HfTa4C5 (P63/mmc); GGA-PBE; average volume per atom: 11.6 Å³ per atom
cubic Zr6CuSn (No. 225); r2SCAN meta-GGA; E_form: -0.21 eV per atom